Calculated properties

PBE predicts that a neutral Te antisite on the Ga site (site 2 of 3) in a sheet of GaTe (Te-rich environment, 36 atoms per supercell) (remark: doubtful: it includes the strain energy of another functional's geometry) has a formation enthalpy of 1.47 eV.
LDA predicts that YCI (C2/m) (remark: doubtful: it includes the strain energy of another functional's geometry) has a ΔH_f of -1.11 eV per atom.
LDA gives a two-dimensional (2D) nanosheet of VS2 (P-3m1) (2L) an average DOS within approximately ±0.2 eV of the Fermi level of 0.690 states/eV per atom.
PBEsol predicts that a neutral vacant N site (next to 6 Hf) in Hf6ZrInN8 (I4/mmm) (32-atom simulation cell) has an average outward movement of the atoms coordinating the defect site of 0.032 Å and a maximum displacement of a host atom from its unrelaxed position of 0.042 Å.